Computed values

Calculations on a (110)-oriented YAu₈Al₂ surface (No. 12) (12.1 Å slab) with HSE06 yield a computed band gap of 0.00 eV.
Calculations on a (11-20)-oriented AlP₃ surface (No. 166) (10.6 Å slab) with r2SCAN+rVV10 yield a computed band gap of 0.22 eV.
With LDA, we obtain for a (100)-oriented ScIn₃AlN₅ surface (No. 44) (3.4 Å slab) a computed band gap of 1.08 eV.
With HLE17, we obtain for a (100) film of TaIr2Ga (about 8 Å thick ({110} on the underlying tetragonal axes)) a computed band gap of 0.00 eV.
Calculations on the (0001) surface of Ag2CuAl2 (R-3m) (10.7 Å film) with HSE06 yield a computed band gap of 0.00 eV.
With r2SCAN, we obtain for a (11-20)-oriented double perovskite La₂FeCoO₆ surface (No. 148) (8.2 Å slab) a computed band gap of 0.59 eV.
With PBEsol, we obtain for Pt₁₆BiSb (No. 12) a computed band gap of 0.00 eV.
With WC, we obtain for SrSn₂Se₃ (No. 164) a computed band gap of 0.28 eV.
With HISS, we obtain for a thin film exposing the (110) face of RbScO₂ (~10 Å thick, indexed on the ordered crystal's axes) a computed band gap of 4.59 eV.
With optB86b-vdW, we obtain for RuPdAs (No. 216) a computed band gap of 0.00 eV.
Calculations on BaMgCu (No. 189) with r2SCAN yield a computed band gap of 0.00 eV.
Calculations on YbAu₂Si₂ (No. 139) with HSE03 yield a computed band gap of 0.00 eV.
With HSE06, we obtain for Ca₃Ga₂O₆ (No. 139) a computed band gap of 3.29 eV.
With HSE06, we obtain for the (010) surface of BeZnTe2 (Cm) (6.2 Å film) a computed band gap of 2.14 eV.
Calculations on a thin film exposing the (110) face of LaPt (about 13 Å thick, with scandium in place of the outermost lanthanum) with PBEsol yield a computed band gap of 0.00 eV.
With r2SCAN, we obtain for HgZn₃STe₃ (No. 156) (remark: doubtful: the gap is so narrow that the bands may be crossed or inverted) a computed band gap of 0.08 eV.
Calculations on a (100)-oriented GeSi₃ surface (No. 115) (H-terminated 13.6 Å slab) with HSEsol yield a computed band gap of 1.44 eV.
With LDA, we obtain for a (100)-oriented TiAu₄ surface (No. 87) (12.9 Å slab) a computed band gap of 0.00 eV.
Calculations on Ti₂MoWGe₄Si₄ (No. 21) with HSE06 yield a computed band gap of 0.00 eV.
With rev-vdW-DF2, we obtain for a (010)-oriented Ta₂Pd surface (No. 69) (12.8 Å slab) a computed band gap of 0.00 eV.
Calculations on a (010)-oriented Ba₂Y₂O₅ surface (No. 12) (4.3 Å slab) with PBEsol yield a computed band gap of 2.62 eV.
Calculations on a (010)-oriented TaNbN surface (No. 11) (9.3 Å slab) with HSE06 yield a computed band gap of 0.00 eV.
With HSE06, we obtain for a (010)-oriented Ca₂Ni surface (No. 62) (7.9 Å slab) a computed band gap of 0.00 eV.
With r2SCAN, we obtain for a (11-20)-oriented Mo₂AlC surface (No. 160) (4.5 Å slab) a computed band gap of 0.00 eV.
Calculations on Mg3BeCd2Se6 (P1) with TPSSh yield a computed band gap of 2.70 eV.
Calculations on BiSb₃Si₆S₁₈ (No. 143) with HSE06 yield a computed band gap of 2.91 eV.
Calculations on Ca₂Pt₂In (No. 15) with HISS yield a computed band gap of 0.00 eV.
Calculations on the (11-20) surface of SrAg2Te2 (P-3m1) (13.9 Å film) with HSE06 yield a computed band gap of 1.90 eV.
With PBEsol, we obtain for Ca2Cu3Zn (P63/mmc) a computed band gap of 0.00 eV.
Calculations on a (001)-oriented BaSnCuSe₃ surface (No. 11) (8.6 Å slab) with HSE06 (remark: doubtful: the cells may differ in a second way, such as a distortion that only some of them made, so their differences needn't come from the stated change) yield a computed band gap of 0.00 eV.
Calculations on the (010) surface of CuInSTe (Cc) (8.2 Å film) with HSE06 yield a computed band gap of 1.78 eV.
Calculations on a (10-10)-oriented TaNiGa surface (No. 189) (21.7 Å slab) with r2SCAN yield a computed band gap of 0.00 eV.